Experiment gives Ge (Fd-3m) a surface energy of 1.06 J/m² ({111} implied). PBEsol gives the (0001) surface plane of Ge (germanium) [P63/mmc] (5.0 Å film) (remark: doubtful) a specific surface energy of 0.36 J/m².
PET-OMat-S (machine-learned potential) predicts that Nb2W5(001) surface [C2/m] (10.5 Å film) has a specific surface energy of 3.24 J/m².
PBE predicts that AlInN3Sc(11-20) surface [P3m1] (6.3 Å film) has a specific surface energy of 1.78 J/m².
PET-OMAD-S (machine-learned potential) gives the (11-20) surface of LiCuClBr [P3m1] (3.9 Å film) a specific surface energy of 0.12 J/m².
LDA gives the (11-20) surface of GaAlNP [P3m1] (6.9 Å film) a specific surface energy of 0.64 J/m².
PET-OMat-S+D3(BJ) (machine-learned potential) gives the (11-20) surface of HgZnS2 [P3m1] (3.9 Å film) a specific surface energy of 0.37 J/m².
SevenNet-l3i5 (machine-learned potential) gives D022-Ga3Ti(100) surface (5.6 Å film) a specific surface energy of 1.22 J/m².
PET-OMAD-S (machine-learned potential) gives C4Si3Ti(11-20) surface [P3m1] (6.3 Å film) a specific surface energy of 2.30 J/m².
PBE+D3 gives chalcopyrite CGSe(110) surface (8.1 Å film) a specific surface energy of 0.59 J/m².
SevenNet-l3i5+D3(BJ) (machine-learned potential) gives the (110) surface plane of CdTe (cadmium(II) telluride) (14.0 Å film) a specific surface energy of 0.34 J/m².
r2SCAN predicts that tetragonal caesium superoxide(001) surface (14.3 Å film) (remark: doubtful: it includes the strain energy of another functional's geometry) has a specific surface energy of 0.13 J/m².
PBE+D3(BJ) gives AlAs2In2P(010) surface [Cm] (8.2 Å film) (remark: doubtful: it includes the strain energy of another functional's geometry) a specific surface energy of 0.80 J/m².
PBE predicts that the (001) surface of rutile HfO2 [P42/mnm] (4.8 Å film) has a specific surface energy of 2.23 J/m².
EAM (force field) gives TaW3(110) surface [Fm-3m] (9.0 Å film) a specific surface energy of 2.41 J/m².
PBEsol predicts that the (100) surface of IrNiGe2 [Pmn21] (7.3 Å film) (remark: doubtful: it includes the strain energy of another functional's geometry) has a specific surface energy of 1.82 J/m².
In the lab, the (001) surface of MgO (Fm-3m) shows a surface energy of 1.2 J/m² ((001) face, extrapolated to 0 K, cleavage or contact angle). LDA gives the (001) surface plane of MgO (magnesium monoxide) (6.3 Å film) a specific surface energy of 1.28 J/m².
vdW-DF-cx predicts that O4TiV(100) surface [P-421m] (4.6 Å film) (remark: doubtful: it includes the strain energy of another functional's geometry) has a specific surface energy of 1.13 J/m².
LDA predicts that the (100) surface of β-Ga2O3 [C2/m] (17.9 Å film) (remark: doubtful: it includes the strain energy of another functional's geometry) has a specific surface energy of 0.89 J/m².
PET-OMat-S (machine-learned potential) gives the (110) surface of WMo3 [Cmme] (6.5 Å film) a specific surface energy of 3.08 J/m².
PET-OMAD-S (machine-learned potential) predicts that the (001) surface of rock-salt InN [Fm-3m] (11.8 Å film) has a specific surface energy of 0.84 J/m².
EAM (force field) predicts that CoCu3Ni2(110) surface [Pmmm] (8.2 Å film) has a specific surface energy of 1.63 J/m².
PBE gives Al3HfNi3Zr2(010) surface [Amm2] (11.9 Å film) a specific surface energy of 2.10 J/m².
PBEsol gives Ge6Ti2W(001) surface [C222] (13.4 Å film) a specific surface energy of 1.69 J/m².
r²SCAN+rVV10 gives CoSi3Th(100) surface [I4mm] (6.2 Å film) a specific surface energy of 1.64 J/m².
PBEsol predicts that wurtzite aluminum monophosphide(10-10) surface (10.0 Å film) has a specific surface energy of 0.87 J/m².
Experimentally, Fe (phase not stated) has a mean surface energy of 1.95 J/m² (crystal-vapour). PET-OMAD-S (machine-learned potential) predicts that the (10-10) surface of hcp Fe [P63/mmc] (4.3 Å film) has a specific surface energy of 3.19 J/m².
PBE predicts that LaN5Y4(11-20) surface [R-3m] (7.0 Å film) has a specific surface energy of 1.66 J/m².
MACE-MPA-0 (machine-learned potential) predicts that CuLaOSb(100) surface [P4/nmm] (6.1 Å film) has a specific surface energy of 0.85 J/m².
In experiments on Cd (phase not stated), the mean surface energy is 0.67 J/m² (573 K). SCAN gives hcp elemental cadmium(0001) surface (10.6 Å film) (remark: doubtful: it includes the strain energy of another functional's geometry) a specific surface energy of 0.27 J/m².
PET-MAD-S 1.6 (machine-learned potential) predicts that the (010) surface of TaWMo [Fmm2] (9.2 Å film) has a specific surface energy of 2.98 J/m².
WC gives Mg2S3SeZn2(11-20) surface [P3m1] (7.9 Å film) a specific surface energy of 0.55 J/m².
PBEsol predicts that the (11-20) surface plane of LuF3 (lutetium(III) fluoride) [P-3m1] (5.8 Å film) has a specific surface energy of 0.53 J/m².